We ran rev-vdW-DF2 on Ga2YBN4 (space group P3m1) and found that its electron effective mass m* is 0.53 mₑ.

We ran MACE-MPA-0 (machine-learned potential) on Ga₃InN₄ (space group #8) and found that its formation energy is -0.4 eV atom⁻¹.

We ran PET-OMat-S (machine-learned potential) on CoFe (space group #187) and found that its formation energy is 0.1 eV atom⁻¹.

When MnPd₂ (space group #62) (+1% biaxial strain in the (001) plane) is calculated with MACE-MPA-0 (machine-learned potential), the volume is 16 Å³/atom.